Computed values

At the r2SCAN level, Cs2TcCl4I2 [I4/mmm] shows a cell parameter a of 7.880 Å and a cell parameter along the c axis of 9.826 Å.